Crystal, System, Method, Remark, Result
non-crystalline Si3N4 with 4.3 surface NH2 and 4.3 surface NH per square nanometer, "reaction N-H* + MoCl5 → N-MoCl4* + HCl at a full inhibitor layer of HCOOH (bound by HCOOH + NH2* → CHO2* + NH3; 4.3 per nm²), surface cell area 1.16 nm², p = 10 Pa", transition-state theory on r2SCAN+rVV10, not checked against measurements; its edge-sharing tetrahedra may be unusually reactive; one patch of a glass that a learned potential made; the slab has a lower form; with estimated vibrations, "log10(r_net / s⁻¹) per site at 250 °C, competing reactions neglected -1.9; log10(r_net / s⁻¹) per site at 400 °C, competing reactions neglected -1.6; log10(r_net / s⁻¹) per site at 550 °C, competing reactions neglected -1.4"
a-SiO2 with an OH site density of 4.1 sites/nm², "reaction O-H* + SiH3Cl → O-SiH3* + HCl, surface cell area 1.45 nm², p = 10 Pa", transition-state theory on ωB97M-V//r2SCAN+rVV10, r2SCAN+rVV10 missed its lab check on sticking probabilities; one patch of a glass that a learned potential made; the adsorbed and transition states count from slightly different forms of the surface; the reference surface relaxed to a lower form; the slab has a lower form, "log10(r_net / s⁻¹) per site at 150 °C, competing reactions neglected -6.1; log10(r_net / s⁻¹) per site at 250 °C, competing reactions neglected -4.9; log10(r_net / s⁻¹) per site at 350 °C, competing reactions neglected -4.0; log10(r_net / s⁻¹) per site at 450 °C, competing reactions neglected -3.4"